crystal, symmetry, case, functional, remark, result
Au2Ag, I4/mmm, -, DFT-HSE06, -, density of states within about 0.2 eV of the Fermi energy 0.196 states/eV per atom; Fermi velocity averaged over the Fermi surface 14.33 10⁵ m/s
LaFeSi2 (001) surface, "Cmcm, No. 63", 6.0 Å thin film, DFT-PBEsol, -, density of states within about 0.2 eV of the Fermi energy 0.676 states/eV per atom; degree of spin polarisation around EF -32.26 %; largest atomic spin magnetic moment 1.791 Bohr magnetons
Cu2In (001) surface, "Cmcm, No. 63", 6.4 Å thin film, r²SCAN+D4, doubtful, density of states within about 0.2 eV of the Fermi energy 0.465 states/eV per atom
Heusler NbNi2Sn (110) surface, -, 6.5 Å thin film, DFT-PBEsol, -, density of states within about 0.2 eV of the Fermi energy 0.968 states/eV per atom
ordered W0.75Mo0.25C (11-20) surface, "P-6m2, No. 187", 7.2 Å thin film, DFT-HSE06, doubtful, density of states within about 0.2 eV of the Fermi energy 0.267 states/eV per atom
RhPt2Zn3, "P4/mmm, No. 123", -, r²SCAN+SOC, -, density of states within about 0.2 eV of the Fermi energy 0.209 states/eV per atom
Pt2PdCu3 (110) surface, "P4/mmm, No. 123", 3.9 Å thin film, DFT (LDA), -, density of states within about 0.2 eV of the Fermi energy 1.067 states/eV per atom
NiAs-type TiSe (11-20) surface, -, 6.7 Å thin film, DFT-HSE06, -, density of states within about 0.2 eV of the Fermi energy 0.397 states/eV per atom
Zr2TiN2, C2/m, -, DFT-PBEsol, -, density of states within about 0.2 eV of the Fermi energy 0.441 states/eV per atom
Y2PtSi, "Amm2, No. 38", -, DFT-r2SCAN, -, density of states within about 0.2 eV of the Fermi energy 0.578 states/eV per atom; Fermi velocity averaged over the Fermi surface 3.324 10⁵ m/s
Sc4SiPS2, -, "(100)-cut slab, about 10 Å thick, with indium in place of the outermost scandium", DFT-HSE06, doubtful, density of states within about 0.2 eV of the Fermi energy 0.157 states/eV per atom
Cu5Sb, "C2/m, No. 12", -, EV93, -, density of states within about 0.2 eV of the Fermi energy 0.259 states/eV per atom
Au6InSn3 (110) surface, "Cmc21, No. 36", 13.9 Å thin film, DFT-r2SCAN, -, density of states within about 0.2 eV of the Fermi energy 0.344 states/eV per atom
AgIn8, I4/mmm, "(100) surface, 4.9 Å film", DFT-r2SCAN, doubtful, density of states within about 0.2 eV of the Fermi energy 0.725 states/eV per atom
Hf2GaC, P63/mmc, "(11-20) surface, 8.1 Å film", DFT-r2SCAN, -, density of states within about 0.2 eV of the Fermi energy 0.648 states/eV per atom
ZrCo4Ge6 (001) surface, "I-42m, No. 121", 4.3 Å thin film, N12, -, density of states within about 0.2 eV of the Fermi energy 0.639 states/eV per atom